Compound & Space group & Case & Theory & Remark & Result \\
\hline
rhombohedral CdHg$_{3}$ZnS$_{5}$ & No. 160 & - & AM05 & doubtful: the gap is so narrow that the bands may be crossed or inverted & calculated band gap 0.0 eV \\
NiPt2 & I4/mmm & - & PET-OMat-S (machine-learned potential) & - & volume 14 Å³/atom \\
monoclinic Au$_{2}$MgSiSe$_{2}$Te$_{2}$ & No. 5 & - & PET-OMAD-S+D3(BJ) (machine-learned potential) & - & lowest optical phonon at the zone centre (negative if imaginary) 36.56 cm⁻¹ \\
tetragonal Sc$_{2}$NiAl & No. 123 & at the lattice parameters of Sc$_{2}$NiIn & MACE-MPA-0 (machine-learned potential) & - & lowest optical phonon at the zone centre (negative if imaginary) 105.3 cm⁻¹ \\
tetragonal BaSr$_{2}$In & No. 139 & - & PET-OMat-S (machine-learned potential) & - & bulk modulus 13 GPa \\
tetragonal titanium orthosilicate & No. 109 & - & PBEsol & - & volume 9 Å³/atom \\
Pd2AuZn3 & P4/mmm & - & PBEsol & - & density of states within about 0.2 eV of the Fermi level 0.275 states/eV per atom; shear modulus (Hill average) 32.86 GPa; Young's modulus (Hill average) 92.13 GPa; elastic constant C11 205.9 GPa; elastic constant C12 117.5 GPa; elastic constant C13 152.5 GPa \\
tetragonal WAgGa & No. 129 & - & r²SCAN+SOC & - & volume 16 Å³/atom \\